Computed values

| Crystal | Space group | Case | Method | Remark | Result |
|---|---|---|---|---|---|
| ordered Rb₀.₅Li₀.₅Br | Immm | - | PBEsol | - | G_H 5.51 GPa; Hill-averaged Young's modulus 14.90 GPa; ν_H 0.352; longitudinal sound velocity v_l (polycrystalline) 2.652 km s⁻¹; speed of sound (shear waves, polycrystal) 1.268 km s⁻¹ |
| Sc₃Pd₂Mg | P4/mmm | - | PET-OMat-S (machine-learned potential) | - | G_H 31.06 GPa; Hill-averaged Young's modulus 81.80 GPa; elastic stiffness constant C11 118.0 GPa; elastic stiffness constant C12 71.16 GPa; elastic stiffness constant C13 60.17 GPa; elastic stiffness constant C33 77.39 GPa |
| Cd₅ZnSe₄Te₂ | Cm | - | Stillinger-Weber (force field) | - | G_H 27.30 GPa; Hill-averaged Young's modulus 69.77 GPa; ν_H 0.278; longitudinal sound velocity v_l (polycrystalline) 3.925 km s⁻¹; speed of sound (shear waves, polycrystal) 2.177 km s⁻¹; Θ_D (elastic) 235.5 K |
| Ga₃Al₂P₄N | R3m | - | PBEsol | - | G_H 46.15 GPa; Hill-averaged Young's modulus 118.6 GPa; elastic stiffness constant C11 152.5 GPa; elastic stiffness constant C12 63.95 GPa; elastic stiffness constant C13 50.93 GPa; elastic stiffness constant C33 194.3 GPa |
| ordered Ta₀.₅Nb₀.₅W | Fm3̄m | - | SevenNet-0 (machine-learned potential) | - | G_H 29.72 GPa; Hill-averaged Young's modulus 85.80 GPa; elastic stiffness constant C11 309.8 GPa; elastic stiffness constant C12 224.8 GPa; elastic stiffness constant C44 23.32 GPa; ν_H 0.444 |
| TiZr3Ga2 | Fmm2 | - | MACE-MPA-0 (machine-learned potential) | - | G_H 30.94 GPa; Hill-averaged Young's modulus 83.10 GPa; ν_H 0.343; longitudinal sound velocity v_l (polycrystalline) 4.447 km s⁻¹; speed of sound (shear waves, polycrystal) 2.173 km s⁻¹; Θ_D (elastic) 270.1 K |
| MgBe₄CdTe₆ | P3 | - | PET-OMat-S (machine-learned potential) | - | G_H 22.46 GPa; Hill-averaged Young's modulus 57.98 GPa; frequency of the highest optical mode at Γ in the computed cell 463.4 cm-1; mixing energy relative to Be₅CdTe₆ and Mg₅CdTe₆ in the P31m structure 42.16 meV per atom; ν_H 0.290; longitudinal sound velocity v_l (polycrystalline) 3.950 km s⁻¹ |
| BaAgSi₃ | I4mm | - | SevenNet-0 (machine-learned potential) | - | G_H 12.98 GPa; Hill-averaged Young's modulus 36.53 GPa; elastic stiffness constant C11 77.60 GPa; elastic stiffness constant C12 54.05 GPa; elastic stiffness constant C13 59.15 GPa; elastic stiffness constant C33 95.06 GPa |
| LiAg₃Ge₂O₆ | P2₁ | - | SevenNet-0 (machine-learned potential) | - | G_H 18.17 GPa; Hill-averaged Young's modulus 49.96 GPa; frequency of the highest optical mode at Γ in the computed cell 738.1 cm-1; ν_H 0.374; longitudinal sound velocity v_l (polycrystalline) 4.022 km s⁻¹; speed of sound (shear waves, polycrystal) 1.802 km s⁻¹ |
| In₄PBiSb₂ | R3m | - | PET-MAD-S 1.6 (machine-learned potential) | - | G_H 20.98 GPa; Hill-averaged Young's modulus 54.38 GPa; elastic stiffness constant C11 75.74 GPa; elastic stiffness constant C12 29.65 GPa; elastic stiffness constant C13 26.57 GPa; elastic stiffness constant C33 83.26 GPa |
| HgZn₅Se₂Te₄ | P3m1 | - | PBEsol | - | G_H 22.08 GPa; Hill-averaged Young's modulus 58.02 GPa; elastic stiffness constant C11 82.14 GPa; elastic stiffness constant C12 39.23 GPa; elastic stiffness constant C13 30.70 GPa |
| TlMgAlCl₆ | P312 | - | PET-OMat-S (machine-learned potential) | - | G_H 8.79 GPa; Hill-averaged Young's modulus 23.00 GPa; elastic stiffness constant C11 43.78 GPa; elastic stiffness constant C12 18.30 GPa; elastic stiffness constant C13 12.37 GPa; elastic stiffness constant C33 21.22 GPa |
| Zr2Sn3S7Se3 | P3m1 | - | rVV10 | - | G_H 21.03 GPa; Hill-averaged Young's modulus 52.98 GPa; elastic stiffness constant C11 113.8 GPa; elastic stiffness constant C12 30.33 GPa; elastic stiffness constant C13 15.28 GPa |
| In₆NP₄As | R3 | - | SevenNet-l3i5+D3(BJ) (machine-learned potential) | - | G_H 26.96 GPa; Hill-averaged Young's modulus 70.18 GPa; elastic stiffness constant C11 96.98 GPa; elastic stiffness constant C12 41.63 GPa; elastic stiffness constant C13 37.13 GPa; elastic stiffness constant C33 105.2 GPa |
| AlGa2PAs2 | I-4m2 | - | GFN1-xTB (tight binding) | - | G_H 31.78 GPa; Hill-averaged Young's modulus 81.71 GPa; elastic stiffness constant C11 112.2 GPa; elastic stiffness constant C12 29.67 GPa; elastic stiffness constant C13 48.83 GPa; elastic stiffness constant C33 92.17 GPa |
| Ta₃GeC | Cmcm | - | PET-OMAD-S (machine-learned potential) | - | G_H 96.44 GPa; Hill-averaged Young's modulus 252.2 GPa; ν_H 0.308; longitudinal sound velocity v_l (polycrystalline) 4.891 km s⁻¹; speed of sound (shear waves, polycrystal) 2.578 km s⁻¹; Θ_D (elastic) 353.0 K |
| CaMg2Sb2 | P-3m1 | at 4 GPa | PET-OMAD-S (machine-learned potential) | - | G_H 30.98 GPa; Hill-averaged Young's modulus 78.78 GPa; elastic stiffness constant C11 101.2 GPa; elastic stiffness constant C12 42.18 GPa; elastic stiffness constant C13 37.60 GPa; elastic stiffness constant C33 83.09 GPa |
| Nb₃Sb | Pm3̄n | pressure: 8 GPa | PBEsol | - | G_H 103.0 GPa; Hill-averaged Young's modulus 267.8 GPa; elastic stiffness constant C11 394.6 GPa; elastic stiffness constant C12 136.0 GPa; elastic stiffness constant C44 88.49 GPa; ν_H 0.299 |
| CsRbTlInO4 | P2/m | - | MACE-MPA-0 (machine-learned potential) | - | G_H 31.12 GPa; Hill-averaged Young's modulus 81.85 GPa; frequency of the highest optical mode at Γ in the computed cell 419.9 cm-1; mixing energy relative to Rb₂TlInO₄ and Cs₂TlInO₄ in the P2/m structure -1.083 meV per atom; ν_H 0.315; longitudinal sound velocity v_l (polycrystalline) 4.032 km s⁻¹ |
| CaTiNiAs2 | I-4m2 | - | PET-OMat-S (machine-learned potential) | - | G_H 19.30 GPa; Hill-averaged Young's modulus 52.79 GPa; elastic stiffness constant C11 107.8 GPa; elastic stiffness constant C12 61.00 GPa; elastic stiffness constant C13 50.10 GPa; elastic stiffness constant C33 75.92 GPa |
| BeZnTe₂ | Cm | - | PET-OMAD-S (machine-learned potential) | - | G_H 30.39 GPa; Hill-averaged Young's modulus 76.54 GPa; frequency of the highest optical mode at Γ in the computed cell 471.8 cm-1; ν_H 0.259; longitudinal sound velocity v_l (polycrystalline) 4.127 km s⁻¹; speed of sound (shear waves, polycrystal) 2.352 km s⁻¹ |
| Na₂YAsO₄ | P2/m | - | SevenNet-l3i5 (machine-learned potential) | - | G_H 42.34 GPa; Hill-averaged Young's modulus 108.5 GPa; ν_H 0.281; longitudinal sound velocity v_l (polycrystalline) 5.714 km s⁻¹; speed of sound (shear waves, polycrystal) 3.155 km s⁻¹; Θ_D (elastic) 441.1 K |
| lutetium pyrogermanate | C2/m | - | MACE-MPA-0 (machine-learned potential) | - | G_H 53.29 GPa; Hill-averaged Young's modulus 142.1 GPa; ν_H 0.333; longitudinal sound velocity v_l (polycrystalline) 5.643 km s⁻¹; speed of sound (shear waves, polycrystal) 2.824 km s⁻¹; Θ_D (elastic) 394.0 K |
| SnPbSi₂O₈ | P2/m | - | PET-OMAD-S+D3(BJ) (machine-learned potential) | - | G_H 115.3 GPa; Hill-averaged Young's modulus 295.7 GPa; ν_H 0.282; longitudinal sound velocity v_l (polycrystalline) 7.422 km s⁻¹; speed of sound (shear waves, polycrystal) 4.090 km s⁻¹; Θ_D (elastic) 624.9 K |
| Sr2CdBi2 | Cmc21 | - | PET-MAD-S 1.6 (machine-learned potential) | - | G_H 18.11 GPa; Hill-averaged Young's modulus 44.49 GPa; ν_H 0.228; longitudinal sound velocity v_l (polycrystalline) 2.796 km s⁻¹; speed of sound (shear waves, polycrystal) 1.659 km s⁻¹; Θ_D (elastic) 166.3 K |
| chalcopyrite BeSiAs₂ | - | - | r2SCAN | - | G_H 63.73 GPa; Hill-averaged Young's modulus 152.7 GPa; elastic stiffness constant C11 146.8 GPa; elastic stiffness constant C12 52.06 GPa; elastic stiffness constant C13 52.66 GPa |
| CsCdCuSe₂ | Cmme | - | PET-OMat-S (machine-learned potential) | - | G_H 6.14 GPa; Hill-averaged Young's modulus 16.31 GPa; ν_H 0.329; longitudinal sound velocity v_l (polycrystalline) 2.204 km s⁻¹; speed of sound (shear waves, polycrystal) 1.113 km s⁻¹; Θ_D (elastic) 117.9 K |
| Cd₃HgS₃Se | R3m | - | Stillinger-Weber (force field) | - | G_H 34.24 GPa; Hill-averaged Young's modulus 86.35 GPa; elastic stiffness constant C11 109.3 GPa; elastic stiffness constant C12 38.51 GPa; elastic stiffness constant C13 33.75 GPa; elastic stiffness constant C33 111.3 GPa |
| Ga₂SnGeSe₂ | R3m | - | r2SCAN+rVV10 | - | G_H 19.86 GPa; Hill-averaged Young's modulus 50.16 GPa; elastic stiffness constant C11 88.95 GPa; elastic stiffness constant C12 31.47 GPa; elastic stiffness constant C13 15.10 GPa; elastic stiffness constant C33 42.99 GPa |
| Cd₄Zn₃Te₇ | R3m | - | Stillinger-Weber (force field) | - | G_H 20.35 GPa; Hill-averaged Young's modulus 53.45 GPa; elastic stiffness constant C11 82.22 GPa; elastic stiffness constant C12 35.79 GPa; elastic stiffness constant C13 30.30 GPa; elastic stiffness constant C33 73.98 GPa |
| LuScS₂BrCl | Pmm2 | - | LDA | - | G_H 20.85 GPa; Hill-averaged Young's modulus 51.29 GPa; ν_H 0.230 |
| MgAl₃O | Pm3̄m | - | MACE-MPA-0 (machine-learned potential) | doubtful: the cell is unstable against strain in DFT | G_H 12.48 GPa; Hill-averaged Young's modulus 36.82 GPa; elastic stiffness constant C11 260.1 GPa; elastic stiffness constant C12 231.8 GPa; elastic stiffness constant C44 11.50 GPa; ν_H 0.475 |